DFT results

At the a hydrogen-like model (on r2SCAN's band mass) level, the Mg_{Na} defect in NaB3 (No. 127) (remark: a hydrogen-like estimate) shows a depth of the impurity donor level below the bottom of the conduction band of 0.09 eV and a distance of the deepest charge transition level from the closer band edge of 0.09 eV.